Q: What does r2SCAN+rVV10 give for SrSc2Te4 (P2/m)?
A: The hole effective mass in the heaviest direction is 1.53 m_e, the splitting between the top two valence bands at the VBM is 0.12 eV, the smallest vertical gap to the next band up among states near the conduction band edge is 0.75 eV and the smallest separation ΔE_min to the next band for near-edge hole states is 0.08 eV.

Q: What does r2SCAN give for ilmenite-type zinc metagermanate?
A: The hole effective mass in the heaviest direction is 4.61 m_e, the splitting between the top two valence bands at the VBM is 0.33 eV, the smallest vertical gap to the next band up among states near the conduction band edge is 3.65 eV, the smallest separation ΔE_min to the next band for near-edge hole states is 0.00 eV, the absolute CBM offset between spin channels is 0.00 eV and the splitting between the spin-up and spin-down valence band maxima is 0.00 eV.

Task: estimate the r2SCAN result for Si3P2 (C2/m).
Answer: hole effective mass in the heaviest direction 2.11 m_e, splitting between the top two valence bands at the VBM 0.66 eV, smallest vertical gap to the next band up among states near the conduction band edge 0.72 eV, smallest separation ΔE_min to the next band for near-edge hole states 0.57 eV, absolute CBM offset between spin channels 0.00 eV and splitting between the spin-up and spin-down valence band maxima 0.00 eV

Task: estimate the r2SCAN+rVV10 result for Cs2TeSe4 (C2/m).
Answer: hole effective mass in the heaviest direction 2.33 m_e, splitting between the top two valence bands at the VBM 0.52 eV, smallest vertical gap to the next band up among states near the conduction band edge 0.82 eV, smallest separation ΔE_min to the next band for near-edge hole states 0.27 eV and n-type Nv*K* 1.3

Q: What does r2SCAN give for LuSc(BO3)2 (P21/c)?
A: The hole effective mass in the heaviest direction is 2.88 m_e, the splitting between the top two valence bands at the VBM is 0.00 eV, the smallest vertical gap to the next band up among states near the conduction band edge is 0.00 eV, the smallest separation ΔE_min to the next band for near-edge hole states is 0.00 eV, the absolute CBM offset between spin channels is 0.00 eV and the splitting between the spin-up and spin-down valence band maxima is 0.00 eV.

Task: estimate the r2SCAN result for SrBe2N2 (I4/mcm).
Answer: hole effective mass in the heaviest direction 13.17 m_e, splitting between the top two valence bands at the VBM 0.48 eV, smallest vertical gap to the next band up among states near the conduction band edge 1.13 eV, smallest separation ΔE_min to the next band for near-edge hole states 0.10 eV, absolute CBM offset between spin channels 0.00 eV and splitting between the spin-up and spin-down valence band maxima 0.00 eV

Task: estimate the a calculation of effective masses (r2SCAN on HSE06's structure, without spin-orbit coupling) result for CsNaO (P4/nmm) (remark: or more).
Answer: hole effective mass in the heaviest direction 50 m_e

Q: What does r2SCAN give for α-gallium oxyhydroxide (Pnma) (remark: or more)?
A: The hole effective mass in the heaviest direction is 50 m_e.

Task: estimate the r2SCAN result for LN-type zinc metastannate.
Answer: hole effective mass in the heaviest direction 6.29 m_e, splitting between the top two valence bands at the VBM 0.00 eV, smallest vertical gap to the next band up among states near the conduction band edge 4.43 eV and smallest separation ΔE_min to the next band for near-edge hole states 0.00 eV

Task: estimate the r2SCAN+rVV10 result for PtRhSBr5 (P-1).
Answer: hole effective mass in the heaviest direction 3.85 m_e, splitting between the top two valence bands at the VBM 0.27 eV, smallest vertical gap to the next band up among states near the conduction band edge 0.21 eV, smallest separation ΔE_min to the next band for near-edge hole states 0.09 eV, electron mass mn* along the lightest direction parallel to the layers 0.69 m_e and in-plane m*e,max/m*e,min 18.7

Task: estimate the r2SCAN result for Cu2Ge4SiSe7 (Imm2).
Answer: hole effective mass in the heaviest direction 0.51 m_e, splitting between the top two valence bands at the VBM 0.56 eV, smallest vertical gap to the next band up among states near the conduction band edge 0.70 eV, smallest separation ΔE_min to the next band for near-edge hole states 0.26 eV, absolute CBM offset between spin channels 0.00 eV and splitting between the spin-up and spin-down valence band maxima 0.00 eV

Q: What does r2SCAN+D4 give for Ga2PSCl (Pmn21) (remark: or more)?
A: The hole effective mass in the heaviest direction is 50 m_e.

Task: estimate the r2SCAN+rVV10 result for Ge2TeI2 (P-3m1).
Answer: hole effective mass in the heaviest direction 0.97 m_e, splitting between the top two valence bands at the VBM 1.36 eV, smallest vertical gap to the next band up among states near the conduction band edge 0.00 eV, smallest separation ΔE_min to the next band for near-edge hole states 1.05 eV and mean in-plane effective mass of holes mh* 0.30 m_e

Task: estimate the r2SCAN result for CuAlGeSiAs4 (I-4).
Answer: hole effective mass in the heaviest direction 0.40 m_e, splitting between the top two valence bands at the VBM 0.00 eV, smallest vertical gap to the next band up among states near the conduction band edge 0.22 eV, smallest separation ΔE_min to the next band for near-edge hole states 0.00 eV and heavier-carrier mean m* 0.50 m_e

Q: What does r2SCAN give for otavite (cadmium carbonate)?
A: The hole effective mass in the heaviest direction is 3.41 m_e, the splitting between the top two valence bands at the VBM is 0.79 eV, the smallest vertical gap to the next band up among states near the conduction band edge is 1.38 eV and the smallest separation ΔE_min to the next band for near-edge hole states is 0.31 eV.

Task: estimate the r2SCAN+rVV10 result for Ag2TeBr6 (R-3).
Answer: hole effective mass in the heaviest direction 3.54 m_e, splitting between the top two valence bands at the VBM 0.11 eV, smallest vertical gap to the next band up among states near the conduction band edge 0.03 eV, smallest separation ΔE_min to the next band for near-edge hole states 0.00 eV and mean in-plane effective mass of holes mh* 2.32 m_e